First-principles data

tetragonal CuI (No. 129), uniaxial [110] strain of -1% / PBE+D3(BJ) / frequency of the lowest Γ-point optical mode (negative values denote imaginary frequencies): 18.35 cm-1
half-Heusler NiVAs (No. 216) / SevenNet-l3i5 (machine-learned potential) / frequency of the lowest Γ-point optical mode (negative values denote imaginary frequencies): 140.7 cm-1
PbSi4C5 (R3m) / GFN1-xTB (tight binding) / frequency of the lowest Γ-point optical mode (negative values denote imaginary frequencies): 78.60 cm-1
Zr3Ge3N8 (R-3m) / SevenNet-0 (machine-learned potential) / frequency of the lowest Γ-point optical mode (negative values denote imaginary frequencies): 130.1 cm-1
rhombohedral Al₂NP (No. 160), -0.75% biaxial strain parallel to (0001) / GGA-PBE / frequency of the lowest Γ-point optical mode (negative values denote imaginary frequencies): 151.3 cm-1
hexagonal Lu (No. 194) / GGA-PBEsol / frequency of the lowest Γ-point optical mode (negative values denote imaginary frequencies): 73.18 cm-1
2H-WSe2 (P63/mmc) / rev-vdW-DF2 / frequency of the lowest Γ-point optical mode (negative values denote imaginary frequencies): 22.27 cm-1
trigonal CdMgPI (No. 156), -0.5% biaxial strain parallel to (0001) / PBEsol+D3(BJ) / frequency of the lowest Γ-point optical mode (negative values denote imaginary frequencies): 33.70 cm-1